Relaxed structures from a DFT study of Ni(cyclo[CCHCHCHCH])Cp adsorbed on Al-terminated Ni2Al3(10-11)

They can include metastable forms and reference structures, such as a clean host or a free molecule. Learned potentials proposed many of the starting structures, and made any amorphous part.

A slab (Al96C10H9Ni49), relaxed in rev-vdW-DF2 with the first 80 atoms held:
164
Lattice="14.4624 0 0 -5.5086 13.3723 0 0 0 25" pbc="T T F"
Al 3.022 0.398 6
Al 11.372 2.069 6
Al 5.26 3.741 6
Al -0.852 5.412 6
Al 7.498 7.084 6
Al 1.386 8.755 6
Al 9.737 10.427 6
Al 3.625 12.099 6
Al 5.679 1.039 6.107
Al 8.526 1.554 6.054
Al -0.432 2.711 6.107
Al 2.414 3.226 6.054
Al 7.918 4.382 6.107
Al 10.764 4.897 6.054
Al 1.806 6.054 6.107
Al 4.652 6.569 6.054
Al 10.156 7.725 6.107
Al -1.46 8.24 6.054
Al 4.044 9.397 6.107
Al 6.891 9.912 6.054
Al -2.068 11.068 6.107
Al 0.779 11.583 6.054
Al 6.283 12.74 6.107
Al -5.333 13.255 6.054
Ni 1.365 1.507 7.418
Ni 9.716 3.178 7.418
Ni 3.604 4.85 7.418
Ni -2.508 6.521 7.418
Ni 5.842 8.193 7.418
Ni -0.27 9.864 7.418
Ni 8.081 11.536 7.418
Ni 1.969 13.207 7.418
Ni 10.133 0.478 7.528
Ni 4.022 2.149 7.528
Ni 12.372 3.821 7.528
Ni 6.26 5.492 7.528
Ni 0.148 7.164 7.528
Ni 8.498 8.835 7.528
Ni 2.386 10.507 7.528
Ni -3.725 12.178 7.528
Al 5.819 0.945 8.839
Al -0.292 2.617 8.839
Al 8.058 4.288 8.839
Al 1.946 5.96 8.839
Al 10.296 7.631 8.839
Al 4.184 9.303 8.839
Al -1.928 10.974 8.839
Al 6.423 12.646 8.839
Al 2.973 0.43 8.892
Al 8.477 1.587 8.946
Al 11.324 2.102 8.892
Al 2.365 3.258 8.946
Al 5.212 3.773 8.892
Al 10.716 4.929 8.946
Al -0.9 5.445 8.892
Al 4.604 6.601 8.946
Al 7.45 7.116 8.892
Al -1.508 8.273 8.946
Al 1.338 8.788 8.892
Al 6.843 9.944 8.946
Al 9.689 10.459 8.892
Al 0.73 11.616 8.946
Al 3.577 12.131 8.892
Al -5.381 13.287 8.946
Ni 10.275 0.383 10.257
Ni 4.163 2.054 10.257
Ni 12.514 3.726 10.257
Ni 6.402 5.397 10.257
Ni 0.29 7.069 10.257
Ni 8.64 8.74 10.257
Ni 2.529 10.412 10.257
Ni -3.583 12.083 10.257
Ni 12.932 1.025 10.366
Ni 6.82 2.696 10.366
Ni 0.708 4.368 10.366
Ni 9.058 6.04 10.366
Ni 2.946 7.711 10.366
Ni -3.166 9.383 10.366
Ni 5.185 11.054 10.366
Ni -0.927 12.726 10.366
Al 8.602 1.492 11.647
Al 10.834 4.843 11.65
Al 4.72 6.507 11.645
Al 6.959 9.855 11.642
Al 0.851 11.531 11.626
Al 5.776 0.958 11.743
Al -0.307 2.63 11.71
Al 2.514 3.167 11.691
Al 8.036 4.3 11.708
Al -0.966 5.475 11.731
Al 10.26 7.655 11.699
Al -1.357 8.192 11.669
Al 4.162 9.309 11.722
Al 6.397 12.667 11.722
Al -5.242 13.21 11.672
Al 2.936 0.466 11.768
Al 11.283 2.126 11.786
Al 5.183 3.806 11.759
Al 1.891 5.998 11.761
Al 7.405 7.137 11.782
Al 1.319 8.825 11.758
Al 9.627 10.486 11.75
Al -1.988 11.027 11.756
Al 3.542 12.144 11.787
Ni 13.104 0.938 13.226
Ni 6.989 2.563 13.195
Ni 0.878 4.264 13.173
Ni 9.221 5.928 13.211
Ni -2.628 6.62 13.237
Ni 3.124 7.556 13.249
Ni -3 9.299 13.174
Ni -0.343 9.918 13.153
Ni 5.368 10.929 13.22
Ni -0.741 12.568 13.247
Ni 1.297 1.58 13.287
Ni 9.628 3.252 13.284
Ni 3.507 4.867 13.251
Ni 5.756 8.251 13.29
Ni 8 11.62 13.27
Ni 1.895 13.248 13.288
Al 8.797 1.381 14.427
Al 5.199 3.637 14.444
Al 7.792 4.431 14.445
Al 11.069 4.752 14.421
Al -0.801 5.567 14.392
Al 4.946 6.328 14.389
Al 10.046 7.838 14.431
Al 1.286 8.624 14.437
Al 7.23 9.723 14.399
Al 9.836 10.545 14.428
Al 1.098 11.307 14.381
Al 3.023 0.333 14.453
Al 5.627 1.031 14.514
Al 11.402 2.104 14.501
Al -0.478 2.835 14.481
Al 7.507 7.073 14.5
Al 3.902 9.444 14.458
Al 3.654 12.088 14.505
Al 6.215 12.802 14.481
Al -5.118 13.152 14.489
Al 1.814 5.988 14.645
Al -1.372 8.216 14.552
Al 2.52 3.122 14.682
Al -1.908 10.951 14.7
Ni 0.117 7.185 16.015
C -1.474 10.057 16.622
C 2.196 5.027 16.702
C 0.867 5.538 16.743
C 2.199 3.566 16.814
H 3.105 5.632 16.767
C -1.452 8.551 16.857
C 0.823 3.211 17.046
C 0.037 4.365 16.973
H -2.401 8.023 17.008
H -1.044 4.389 17.119
H -2.364 10.503 17.105
C -0.19 10.497 17.174
H 0.155 11.535 17.17
H 0.478 2.208 17.307
H 3.022 3.002 17.263
C -0.309 8.242 17.695
C 0.492 9.446 17.749
H 1.467 9.517 18.232
H -0.295 7.486 18.48

A slab (Al96C10H9Ni49), relaxed in rev-vdW-DF2 with the first 80 atoms held:
164
Lattice="14.4624 0 0 -5.5086 13.3723 0 0 0 25" pbc="T T F"
Al 3.022 0.398 6
Al 11.372 2.069 6
Al 5.26 3.741 6
Al -0.852 5.412 6
Al 7.498 7.084 6
Al 1.386 8.755 6
Al 9.737 10.427 6
Al 3.625 12.099 6
Al 5.679 1.039 6.107
Al 8.526 1.554 6.054
Al -0.432 2.711 6.107
Al 2.414 3.226 6.054
Al 7.918 4.382 6.107
Al 10.764 4.897 6.054
Al 1.806 6.054 6.107
Al 4.652 6.569 6.054
Al 10.156 7.725 6.107
Al -1.46 8.24 6.054
Al 4.044 9.397 6.107
Al 6.891 9.912 6.054
Al -2.068 11.068 6.107
Al 0.779 11.583 6.054
Al 6.283 12.74 6.107
Al -5.333 13.255 6.054
Ni 1.365 1.507 7.418
Ni 9.716 3.178 7.418
Ni 3.604 4.85 7.418
Ni -2.508 6.521 7.418
Ni 5.842 8.193 7.418
Ni -0.27 9.864 7.418
Ni 8.081 11.536 7.418
Ni 1.969 13.207 7.418
Ni 10.133 0.478 7.528
Ni 4.022 2.149 7.528
Ni 12.372 3.821 7.528
Ni 6.26 5.492 7.528
Ni 0.148 7.164 7.528
Ni 8.498 8.835 7.528
Ni 2.386 10.507 7.528
Ni -3.725 12.178 7.528
Al 5.819 0.945 8.839
Al -0.292 2.617 8.839
Al 8.058 4.288 8.839
Al 1.946 5.96 8.839
Al 10.296 7.631 8.839
Al 4.184 9.303 8.839
Al -1.928 10.974 8.839
Al 6.423 12.646 8.839
Al 2.973 0.43 8.892
Al 8.477 1.587 8.946
Al 11.324 2.102 8.892
Al 2.365 3.258 8.946
Al 5.212 3.773 8.892
Al 10.716 4.929 8.946
Al -0.9 5.445 8.892
Al 4.604 6.601 8.946
Al 7.45 7.116 8.892
Al -1.508 8.273 8.946
Al 1.338 8.788 8.892
Al 6.843 9.944 8.946
Al 9.689 10.459 8.892
Al 0.73 11.616 8.946
Al 3.577 12.131 8.892
Al -5.381 13.287 8.946
Ni 10.275 0.383 10.257
Ni 4.163 2.054 10.257
Ni 12.514 3.726 10.257
Ni 6.402 5.397 10.257
Ni 0.29 7.069 10.257
Ni 8.64 8.74 10.257
Ni 2.529 10.412 10.257
Ni -3.583 12.083 10.257
Ni 12.932 1.025 10.366
Ni 6.82 2.696 10.366
Ni 0.708 4.368 10.366
Ni 9.058 6.04 10.366
Ni 2.946 7.711 10.366
Ni -3.166 9.383 10.366
Ni 5.185 11.054 10.366
Ni -0.927 12.726 10.366
Al 2.497 3.181 11.645
Al 10.838 4.852 11.646
Al 6.957 9.856 11.641
Al 0.852 11.536 11.649
Al 5.796 0.947 11.72
Al 8.604 1.497 11.656
Al -0.311 2.632 11.716
Al 8.011 4.318 11.748
Al 1.903 5.979 11.727
Al 4.764 6.491 11.705
Al 10.277 7.647 11.704
Al -1.369 8.179 11.678
Al 1.29 8.837 11.695
Al 4.182 9.315 11.692
Al 6.394 12.665 11.72
Al -5.241 13.197 11.672
Al 2.947 0.473 11.785
Al 11.287 2.131 11.771
Al 5.168 3.785 11.763
Al -0.95 5.457 11.799
Al 7.417 7.155 11.783
Al 9.634 10.474 11.76
Al -1.992 11.023 11.774
Al 3.534 12.151 11.788
Ni 3.099 7.606 13.091
Ni 13.095 0.929 13.192
Ni 6.987 2.582 13.207
Ni 0.886 4.243 13.188
Ni 9.216 5.923 13.208
Ni -2.984 9.275 13.219
Ni -0.34 9.918 13.162
Ni 5.378 10.936 13.213
Ni 1.284 1.562 13.297
Ni 9.656 3.235 13.279
Ni 3.545 4.924 13.255
Ni -2.622 6.615 13.275
Ni 5.717 8.22 13.33
Ni 7.992 11.589 13.272
Ni -0.753 12.581 13.269
Ni 1.864 13.267 13.31
Al 1.351 8.696 14.323
Al 5.494 1.169 14.438
Al 8.773 1.391 14.444
Al 2.771 3.017 14.406
Al 11.078 4.744 14.422
Al 9.96 7.842 14.423
Al 3.902 9.472 14.395
Al 7.271 9.634 14.375
Al 9.843 10.546 14.441
Al 2.956 0.235 14.483
Al 11.39 2.06 14.484
Al -0.511 2.82 14.466
Al 5.345 3.907 14.454
Al -0.785 5.539 14.508
Al 1.826 6.014 14.527
Al 7.352 6.906 14.475
Al 1.055 11.346 14.45
Al 3.64 12.099 14.496
Al 6.224 12.783 14.481
Al -5.181 13.147 14.502
Al 7.953 4.351 14.555
Al -1.298 8.166 14.575
Al 4.582 6.559 14.742
Al -1.902 10.911 14.724
Ni 0.413 7.307 15.993
C 2.127 6.326 16.547
C -1.344 10.101 16.62
C 3.508 6.81 16.728
H 3.746 7.877 16.819
C -1.084 8.615 16.9
H 1.298 4.315 17.037
C 2.154 4.995 17.05
C -0.088 10.751 17.041
H 0.072 11.834 17.023
H -1.933 8 17.219
H -2.237 10.425 17.185
C 4.258 5.788 17.407
C 3.435 4.673 17.57
C 0.191 8.519 17.598
C 0.79 9.835 17.574
H 5.294 5.878 17.733
H 3.727 3.716 18.001
H 1.783 10.066 17.961
H 0.417 7.8 18.389

A slab (Al96C10H9Ni49), relaxed in rev-vdW-DF2 with the first 80 atoms held:
164
Lattice="14.4624 0 0 -5.5086 13.3723 0 0 0 25" pbc="T T F"
Al 3.022 0.398 6
Al 11.372 2.069 6
Al 5.26 3.741 6
Al -0.852 5.412 6
Al 7.498 7.084 6
Al 1.386 8.755 6
Al 9.737 10.427 6
Al 3.625 12.099 6
Al 5.679 1.039 6.107
Al 8.526 1.554 6.054
Al -0.432 2.711 6.107
Al 2.414 3.226 6.054
Al 7.918 4.382 6.107
Al 10.764 4.897 6.054
Al 1.806 6.054 6.107
Al 4.652 6.569 6.054
Al 10.156 7.725 6.107
Al -1.46 8.24 6.054
Al 4.044 9.397 6.107
Al 6.891 9.912 6.054
Al -2.068 11.068 6.107
Al 0.779 11.583 6.054
Al 6.283 12.74 6.107
Al -5.333 13.255 6.054
Ni 1.365 1.507 7.418
Ni 9.716 3.178 7.418
Ni 3.604 4.85 7.418
Ni -2.508 6.521 7.418
Ni 5.842 8.193 7.418
Ni -0.27 9.864 7.418
Ni 8.081 11.536 7.418
Ni 1.969 13.207 7.418
Ni 10.133 0.478 7.528
Ni 4.022 2.149 7.528
Ni 12.372 3.821 7.528
Ni 6.26 5.492 7.528
Ni 0.148 7.164 7.528
Ni 8.498 8.835 7.528
Ni 2.386 10.507 7.528
Ni -3.725 12.178 7.528
Al 5.819 0.945 8.839
Al -0.292 2.617 8.839
Al 8.058 4.288 8.839
Al 1.946 5.96 8.839
Al 10.296 7.631 8.839
Al 4.184 9.303 8.839
Al -1.928 10.974 8.839
Al 6.423 12.646 8.839
Al 2.973 0.43 8.892
Al 8.477 1.587 8.946
Al 11.324 2.102 8.892
Al 2.365 3.258 8.946
Al 5.212 3.773 8.892
Al 10.716 4.929 8.946
Al -0.9 5.445 8.892
Al 4.604 6.601 8.946
Al 7.45 7.116 8.892
Al -1.508 8.273 8.946
Al 1.338 8.788 8.892
Al 6.843 9.944 8.946
Al 9.689 10.459 8.892
Al 0.73 11.616 8.946
Al 3.577 12.131 8.892
Al -5.381 13.287 8.946
Ni 10.275 0.383 10.257
Ni 4.163 2.054 10.257
Ni 12.514 3.726 10.257
Ni 6.402 5.397 10.257
Ni 0.29 7.069 10.257
Ni 8.64 8.74 10.257
Ni 2.529 10.412 10.257
Ni -3.583 12.083 10.257
Ni 12.932 1.025 10.366
Ni 6.82 2.696 10.366
Ni 0.708 4.368 10.366
Ni 9.058 6.04 10.366
Ni 2.946 7.711 10.366
Ni -3.166 9.383 10.366
Ni 5.185 11.054 10.366
Ni -0.927 12.726 10.366
Al 4.732 6.523 11.645
Al -1.374 8.197 11.645
Al 6.979 9.869 11.639
Al 2.921 0.462 11.739
Al 5.77 0.973 11.726
Al 8.6 1.481 11.67
Al 11.265 2.142 11.737
Al -0.319 2.639 11.716
Al 2.486 3.167 11.665
Al 8.014 4.313 11.718
Al 10.843 4.853 11.651
Al 1.921 5.969 11.717
Al 10.28 7.645 11.708
Al 4.163 9.326 11.729
Al -1.966 11.003 11.742
Al 0.862 11.522 11.657
Al -5.241 13.184 11.679
Al 5.162 3.815 11.761
Al -0.933 5.476 11.791
Al 7.417 7.148 11.779
Al 1.309 8.808 11.791
Al 9.652 10.471 11.759
Al 3.528 12.147 11.754
Al 6.369 12.681 11.755
Ni 13.098 0.913 13.156
Ni 6.959 2.574 13.199
Ni 9.228 5.924 13.213
Ni 3.127 7.6 13.206
Ni -2.969 9.265 13.205
Ni 5.406 10.938 13.226
Ni 8.036 11.608 13.25
Ni -0.755 12.616 13.177
Ni 1.862 13.253 13.193
Ni 1.263 1.548 13.251
Ni 9.587 3.238 13.25
Ni 0.865 4.235 13.255
Ni 3.492 4.901 13.277
Ni -2.603 6.58 13.283
Ni 5.765 8.247 13.286
Ni -0.319 9.94 13.313
Al 3.005 0.357 14.403
Al 11.273 1.961 14.408
Al 11.017 4.678 14.424
Al 4.919 6.364 14.415
Al 10.056 7.822 14.443
Al -1.143 8.035 14.411
Al 7.241 9.719 14.388
Al 9.822 10.527 14.444
Al 3.709 12.205 14.423
Al 8.626 1.418 14.515
Al -0.53 2.673 14.525
Al 2.643 3.022 14.46
Al 5.221 3.668 14.452
Al 7.816 4.418 14.473
Al -0.882 5.345 14.503
Al 1.692 6.137 14.462
Al 7.504 7.057 14.495
Al 1.453 8.816 14.507
Al 3.999 9.486 14.487
Al -2.067 11.102 14.519
Al 1.05 11.502 14.526
Al 5.713 0.973 14.606
Al 6.388 12.737 14.615
Al -5.202 13.203 14.651
Ni 10.252 0.421 15.939
C 7.518 12.909 16.739
C 14.361 0.118 16.797
C 6.035 0.537 16.79
C 12.019 0.545 16.754
H 7.335 11.833 16.814
C 12.764 1.784 16.913
C 0.813 12.49 16.932
C 7.274 1.221 17.033
C -0.316 1.536 16.957
H 0.051 11.715 17.043
H 5.066 0.965 17.059
H 7.388 2.302 17.11
H 12.308 2.764 17.054
H 0.464 2.253 17.222
C 2.176 12.344 17.226
H -4.743 12.984 17.23
C 8.29 0.265 17.251
H 2.692 11.402 17.405
H 9.3 0.487 17.66

A slab (Al96C10H9Ni49), relaxed in rev-vdW-DF2 with the first 80 atoms held:
164
Lattice="14.4624 0 0 -5.5086 13.3723 0 0 0 25" pbc="T T F"
Al 3.022 0.398 6
Al 11.372 2.069 6
Al 5.26 3.741 6
Al -0.852 5.412 6
Al 7.498 7.084 6
Al 1.386 8.755 6
Al 9.737 10.427 6
Al 3.625 12.099 6
Al 5.679 1.039 6.107
Al 8.526 1.554 6.054
Al -0.432 2.711 6.107
Al 2.414 3.226 6.054
Al 7.918 4.382 6.107
Al 10.764 4.897 6.054
Al 1.806 6.054 6.107
Al 4.652 6.569 6.054
Al 10.156 7.725 6.107
Al -1.46 8.24 6.054
Al 4.044 9.397 6.107
Al 6.891 9.912 6.054
Al -2.068 11.068 6.107
Al 0.779 11.583 6.054
Al 6.283 12.74 6.107
Al -5.333 13.255 6.054
Ni 1.365 1.507 7.418
Ni 9.716 3.178 7.418
Ni 3.604 4.85 7.418
Ni -2.508 6.521 7.418
Ni 5.842 8.193 7.418
Ni -0.27 9.864 7.418
Ni 8.081 11.536 7.418
Ni 1.969 13.207 7.418
Ni 10.133 0.478 7.528
Ni 4.022 2.149 7.528
Ni 12.372 3.821 7.528
Ni 6.26 5.492 7.528
Ni 0.148 7.164 7.528
Ni 8.498 8.835 7.528
Ni 2.386 10.507 7.528
Ni -3.725 12.178 7.528
Al 5.819 0.945 8.839
Al -0.292 2.617 8.839
Al 8.058 4.288 8.839
Al 1.946 5.96 8.839
Al 10.296 7.631 8.839
Al 4.184 9.303 8.839
Al -1.928 10.974 8.839
Al 6.423 12.646 8.839
Al 2.973 0.43 8.892
Al 8.477 1.587 8.946
Al 11.324 2.102 8.892
Al 2.365 3.258 8.946
Al 5.212 3.773 8.892
Al 10.716 4.929 8.946
Al -0.9 5.445 8.892
Al 4.604 6.601 8.946
Al 7.45 7.116 8.892
Al -1.508 8.273 8.946
Al 1.338 8.788 8.892
Al 6.843 9.944 8.946
Al 9.689 10.459 8.892
Al 0.73 11.616 8.946
Al 3.577 12.131 8.892
Al -5.381 13.287 8.946
Ni 10.275 0.383 10.257
Ni 4.163 2.054 10.257
Ni 12.514 3.726 10.257
Ni 6.402 5.397 10.257
Ni 0.29 7.069 10.257
Ni 8.64 8.74 10.257
Ni 2.529 10.412 10.257
Ni -3.583 12.083 10.257
Ni 12.932 1.025 10.366
Ni 6.82 2.696 10.366
Ni 0.708 4.368 10.366
Ni 9.058 6.04 10.366
Ni 2.946 7.711 10.366
Ni -3.166 9.383 10.366
Ni 5.185 11.054 10.366
Ni -0.927 12.726 10.366
Al 10.832 4.84 11.629
Al 0.858 11.549 11.643
Al -5.252 13.199 11.648
Al 5.79 0.957 11.716
Al 8.64 1.476 11.696
Al 11.301 2.141 11.747
Al -0.306 2.634 11.715
Al 2.496 3.179 11.664
Al 5.145 3.807 11.706
Al 8.017 4.321 11.734
Al 1.9 5.992 11.739
Al 4.745 6.503 11.699
Al 10.272 7.643 11.711
Al -1.377 8.186 11.664
Al 4.17 9.308 11.716
Al 6.961 9.852 11.651
Al -1.952 10.993 11.716
Al 6.38 12.674 11.75
Al 2.935 0.461 11.788
Al -0.958 5.463 11.76
Al 7.42 7.147 11.82
Al 1.298 8.837 11.754
Al 9.654 10.477 11.782
Al 3.532 12.139 11.778
Ni 6.994 2.582 13.112
Ni 13.127 0.899 13.199
Ni 9.638 3.195 13.238
Ni 0.87 4.271 13.211
Ni 3.512 4.918 13.197
Ni 9.239 5.904 13.2
Ni 3.099 7.597 13.198
Ni -3.008 9.263 13.213
Ni 5.367 10.938 13.216
Ni -0.744 12.613 13.218
Ni 1.289 1.603 13.326
Ni -2.61 6.585 13.265
Ni 5.704 8.21 13.338
Ni -0.362 9.942 13.271
Ni 8.012 11.562 13.287
Ni 1.907 13.303 13.31
Al 5.315 3.78 14.338
Al 11.299 1.927 14.417
Al -0.587 2.808 14.445
Al 11.1 4.639 14.359
Al -0.81 5.482 14.448
Al 1.345 8.691 14.435
Al 3.891 9.516 14.437
Al 7.176 9.644 14.417
Al 1.14 11.379 14.389
Al -5.031 13.069 14.421
Al 3.076 0.473 14.494
Al 5.63 1.116 14.479
Al 2.676 3.166 14.51
Al 7.381 6.889 14.54
Al 10.001 7.751 14.46
Al -1.251 8.102 14.467
Al 9.75 10.399 14.502
Al -2.159 11.148 14.463
Al 3.729 12.262 14.466
Al 6.327 12.72 14.548
Al 8.006 4.311 14.561
Al 1.855 6.021 14.631
Al 8.558 1.569 14.718
Al 4.743 6.38 14.668
Ni 6.374 5.031 16.081
C 8.284 2.378 16.627
C 4.556 5.236 16.729
C 3.685 6.361 16.711
C 8.082 3.892 16.824
C 2.289 5.931 16.788
H 3.993 7.407 16.812
C 3.677 4.093 16.916
H 9.271 2.099 17.047
H 4.021 3.067 17.042
C 2.343 4.507 16.986
H 8.977 4.51 16.97
H 1.478 3.879 17.21
H 1.49 6.545 17.212
H 6.976 0.707 17.427
C 7.161 1.782 17.372
C 6.97 4.053 17.75
C 6.421 2.739 18.012
H 6.895 4.867 18.477
H 5.561 2.551 18.653
